We ran r2SCAN ΔSCF on r2SCAN+rVV10 geometries on a surface Ti atom (bonded to 5 N, and to N of the adsorbate; 0.1 Å below the adsorbate-free surface's top heavy atom) beside intact adsorbed NMe3 on bare, unpassivated (100) TiN (coverage 0.86 per nm²) (remark: its lab check passed, but had no case like this; its calibration, in a metal, may not carry over) and found that its Fermi-referenced Ti 2p3/2 XPS binding energy calibrated to a single measured peak is 454.91 eV.
We ran r2SCAN ΔSCF on r2SCAN+rVV10 geometries on a surface Ti atom (bonded to H and 8 Si, and to C and Co of the adsorbate; level with the adsorbate-free surface's top heavy atom) beside intact adsorbed CoCp2 on pristine C54 TiSi₂(001) (coverage 0.64 per nm²) (remark: its lab check passed, but had no case like this; the thin slab distorts; the surface is metastable, as it has a lower form; partly dissociated, with a bond stretched by over 18%; its calibration, in a metal, may not carry over) and found that its Fermi-referenced Ti 2p3/2 XPS binding energy calibrated to a single measured peak is 453.91 eV.
When a Ti atom (bonded to 1 H at 1.71 Å and 6 N at 2.11 to 2.17 Å; bonded to the added H; 2.1 Å into the electrode from the electrode's outer plane) at interstitial H (3.1 Å into the electrode from the electrode's outer plane) in a stack of TiN(001)/HfO₂(010)/TiN(001) heterostructure with HfO₂ in the monoclinic phase is calculated with r2SCAN ΔSCF (remark: atoms' shifts narrowly missed their lab check; one small model of the interface; the stack has a lower, rebuilt form), the XPS binding energy of Ti 2p3/2 with respect to the Fermi level, calibrated to a single experimental line is 454.87 eV and the Ti 2p XPS chemical shift from the mean line of the electrode interior in the defect-free stack is -0.23 eV.